- Ta(NH)I3* → TaI3* + NH* on the N-terminated ε-TaN(10-11) surface: harmonic transition-state theory on RPBE//rev-vdW-DF2 (remark: only an estimate, as no saddle converged; a reactant or product has no intact minimum) log10(k_rev/s⁻¹) at 300 °C, per site at unit coverages 6.2
- reaction CuCl* → Cu* + Cl* on Al-terminated θ-CuAl2(001) precovered with 4.1 CH3 per nm², 1.46 nm² cell: harmonic transition-state theory on RPBE//rev-vdW-DF2 (remark: the surface itself rearranges; an adsorbed atom has sunk below the surface; no saddle, as the path falls straight to the products) log10(k_rev/s⁻¹) at 300 °C, per site at unit coverages 6.6
- AlF2I(ads) → AlFI(ads) + F(ads) on NiAl(110) with mixed Al/Ni termination: harmonic transition-state theory on r2SCAN+rVV10//rev-vdW-DF2 (remark: the same calculation in rev-vdW-DF2 missed its lab check on barriers) log10(k_rev/s⁻¹) at 300 °C, per site at unit coverages 12.7, base-10 logarithm of the reactive sticking coefficient at 300 °C 0.0
- I atom transfer from adsorbed SiBr3I to the Si-terminated C54-TiSi2(111) surface, leaving SiBr3*: harmonic transition-state theory on RPBE//rev-vdW-DF2 log10(k_rev/s⁻¹) at 300 °C, per site at unit coverages 2.1, base-10 logarithm of the reactive sticking coefficient at 300 °C -10.6